DFT results

We ran r2SCAN molecular dynamics on the In primary knock-on atom (PKA) in InGaAs<sub>2</sub> (ZB with CuAu ordering, 4 As nearest neighbours, 144-atom cell, 0 K, PKA direction ~3° off [111], 2° off the nearest-neighbour bond, straight-line miss distance 0.1 Å at the As atom 2.6 Å ahead) (remark: not checked against measurements; from the kinematics of one head-on collision with a free atom) and found that its E<sub>min</sub> of H ions to transfer E<sub>d</sub> (any surviving defect) is 301 eV, its E<sub>min</sub> of He ions to transfer E<sub>d</sub> (any surviving defect) is 79.9 eV, its E<sub>min</sub> of B ions to transfer E<sub>d</sub> (any surviving defect) is 33.1 eV, its E<sub>min</sub> of F ions to transfer E<sub>d</sub> (any surviving defect) is 21.3 eV, its E<sub>min</sub> of Ar ions to transfer E<sub>d</sub> (any surviving defect) is 13.6 eV and its E<sub>min</sub> of As ions to transfer E<sub>d</sub> (any surviving defect) is 10.9 eV.